Computed values

At the HSEsol level, a (0001)-oriented 4H-germanium surface in P63/mmc (H-terminated 13.1 Å slab) shows an ionisation energy of 4.74 eV.
At the PBE level, a sheet of Mo3Te5Se (remark: doubtful) shows an ionisation energy of 5.02 eV.